First-principles data

With r2SCAN+rVV10, we obtain for the (001) surface plane of Ti8In intermetallic (I4/mmm) (5.9 Å slab) a density of states within about 0.2 eV of the Fermi level of 1.136 states/eV per atom. With r2SCAN+rVV10, we obtain for the (100) surface plane of LuCo2Ge2 (lutetium cobalt germanide) (I4/mmm) (3.9 Å slab) a density of states within about 0.2 eV of the Fermi level of 0.924 states/eV per atom. With r2SCAN+D3(BJ), we obtain for the (10-10) surface plane of lithium-intercalated graphite (LiC6) (11.2 Å slab) a density of states within about 0.2 eV of the Fermi level of 0.267 states/eV per atom. With r2SCAN, we obtain for the (10-10) surface plane of Ni2InGa2 intermetallic (P-3m1) (11.0 Å slab) a density of states within about 0.2 eV of the Fermi level of 0.435 states/eV per atom.